DFT results

Crystal	Symmetry	System	Functional	Remark	Electron affinity [eV]
Cl$_{3}$FRb$_{2}$V	Immm	(100)-oriented surface, 10.5 Å thick film	HISS	not the ground state	1.18
MgSe$_{3}$TeZn$_{3}$	P3m1	(11$\bar{2}$0)-oriented surface, 10.3 Å thick film	PBEsol	-	3.71
CdSe$_{3}$Zn$_{2}$	-	neutral Zn-on-Cd antisite in a sheet, calculated in a cell of 36 atoms	EV93	-	3.31
Cd2STe	Pmc21	(010) surface, 7.5 Å film	PBEsol	-	4.24